First-principles data

Task: estimate the DFT (r2SCAN) result for Mn3CrSe6 in #148.
Answer: mean Bader atomic volume of manganese 11.1 Å3, mean Bader atomic volume of chromium 11.0 Å3 and mean Bader atomic volume of selenium 27.7 Å3

Q: What does r2SCAN+rVV10 give for Fr2LiEuBr6 in #225?
A: The mean Bader atomic volume of francium is 42.8 Å3, the mean Bader atomic volume of lithium is 3.9 Å3, the mean Bader atomic volume of europium is 17.7 Å3 and the mean Bader atomic volume of bromine is 39.1 Å3.

Task: estimate the DFT (r2SCAN) result for LaCuGa6 in #123.
Answer: mean Bader atomic volume of lanthanum 22.9 Å3, mean Bader atomic volume of copper 14.8 Å3 and mean Bader atomic volume of gallium 18.4 Å3

Task: estimate the DFT (r2SCAN) result for Y2IrSi2 in C2/m.
Answer: mean Bader atomic volume of yttrium 16.0 Å3, mean Bader atomic volume of iridium 24.6 Å3 and mean Bader atomic volume of silicon 20.7 Å3

Q: What does DFT (r2SCAN) give for Gd3WB7 in #63?
A: The mean Bader atomic volume of gadolinium is 15.8 Å3, the mean Bader atomic volume of tungsten is 13.8 Å3 and the mean Bader atomic volume of boron is 10.5 Å3.

Task: estimate the DFT (r2SCAN) result for Cu2AuSi in Pmm2.
Answer: mean Bader atomic volume of copper 11.2 Å3, mean Bader atomic volume of gold 18.3 Å3 and mean Bader atomic volume of silicon 13.8 Å3

Task: estimate the r2SCAN+U result for VP4O12 in #12.
Answer: mean Bader atomic volume of vanadium 6.8 Å3, mean Bader atomic volume of phosphorus 3.0 Å3 and mean Bader atomic volume of oxygen 16.6 Å3

Task: estimate the DFT (r2SCAN) result for Fe2Ni9Ga in #123.
Answer: mean Bader atomic volume of iron 10.1 Å3, mean Bader atomic volume of nickel 11.1 Å3 and mean Bader atomic volume of gallium 11.1 Å3

Q: What does DFT (r2SCAN) give for CmPt2Sn in P63/mmc?
A: The Bader basin volume averaged over Cm sites is 19.0 Å3, the mean Bader atomic volume of platinum is 22.6 Å3 and the mean Bader atomic volume of tin is 19.2 Å3.

Q: What does r2SCAN+rVV10 give for SrYAgTe2Se in #63?
A: The mean Bader atomic volume of silver is 21.3 Å3, the mean Bader atomic volume of strontium is 20.2 Å3, the mean Bader atomic volume of yttrium is 15.9 Å3, the mean Bader atomic volume of tellurium is 41.3 Å3 and the mean Bader atomic volume of selenium is 31.1 Å3.

Task: estimate the r2SCAN+rVV10 result for C20H14CdO10 in #2.
Answer: mean Bader atomic volume of cadmium 14.6 Å3, mean Bader atomic volume of hydrogen 4.8 Å3, mean Bader atomic volume of carbon 9.2 Å3 and mean Bader atomic volume of oxygen 16.2 Å3

Q: What does r2SCAN+rVV10 give for C10H7BrClNO in #2?
A: The mean Bader atomic volume of carbon is 9.5 Å3, the mean Bader atomic volume of hydrogen is 6.0 Å3, the mean Bader atomic volume of oxygen is 14.1 Å3, the mean Bader atomic volume of nitrogen is 15.6 Å3, the mean Bader atomic volume of bromine is 37.0 Å3 and the mean Bader atomic volume of chlorine is 31.2 Å3.

Task: estimate the DFT (r2SCAN) result for Mn5Pd4Au in P4/mmm.
Answer: mean Bader atomic volume of manganese 11.5 Å3, mean Bader atomic volume of palladium 18.1 Å3 and mean Bader atomic volume of gold 20.4 Å3

Q: What does DFT (r2SCAN) give for PdPtSbO6 in #15?
A: The mean Bader atomic volume of palladium is 13.1 Å3, the mean Bader atomic volume of platinum is 12.2 Å3, the mean Bader atomic volume of antimony is 9.1 Å3 and the mean Bader atomic volume of oxygen is 11.4 Å3.

Task: estimate the DFT (r2SCAN) result for YScRuRh in P4mm.
Answer: mean Bader atomic volume of yttrium 14.1 Å3, mean Bader atomic volume of scandium 10.3 Å3, mean Bader atomic volume of ruthenium 23.8 Å3 and mean Bader atomic volume of rhodium 23.8 Å3

Task: estimate the DFT (r2SCAN) result for BaGaAl in Cm.
Answer: mean Bader atomic volume of barium 30.1 Å3, mean Bader atomic volume of gallium 31.0 Å3 and mean Bader atomic volume of aluminum 23.1 Å3